## BaCuSi2O6 [I41/acd]
r²SCAN results
bulk modulus: 88 GPa

## trigonal NiAuSn₂ [P3̄m1, no. 164]
r²SCAN results
bulk modulus: 110 GPa

## monoclinic CuGa₅Se₈ [C2, no. 5]
r²SCAN results
bulk modulus: 46 GPa

## LuCoC2 [Amm2]
r²SCAN+rVV10 results
bulk modulus: 194 GPa

## Ba2AlSe4 [P21/c]
r²SCAN+rVV10 results
bulk modulus: 36 GPa

## tetragonal LiRhSn₄ [I4/mcm, no. 140]
r²SCAN+rVV10 results
bulk modulus: 77 GPa

## Ag3SF [R3]
r²SCAN results
bulk modulus: 49 GPa

## CsPb2I5 [I4/mcm]
r²SCAN+rVV10 results
bulk modulus: 16 GPa

## Ni3PtSi4 [Pm]
r²SCAN results
bulk modulus: 183 GPa

## tetragonal Ba₄Bi₂O [I4/mmm, no. 139]
r²SCAN+rVV10 results
bulk modulus: 37 GPa

## orthorhombic Y₃Ga₅ [Pnma, no. 62]
r²SCAN+rVV10 results
bulk modulus: 80 GPa

## hexagonal SmAgSi [P6̄2m, no. 189]
r²SCAN results
bulk modulus: 89 GPa

## tetragonal Ti₂CuSi₂ [P4/mbm, no. 127]
r²SCAN results
bulk modulus: 153 GPa

## rhombohedral AgBi₃ [R3̄m, no. 166]
r²SCAN+rVV10 results
bulk modulus: 61 GPa

## hexagonal Y₂Fe₅Ni₃B₂ [P6mm, no. 183]
r²SCAN results
bulk modulus: 152 GPa

## monoclinic Cu₂HgSnSeS₃ [Cm, no. 8]
r²SCAN results
bulk modulus: 68 GPa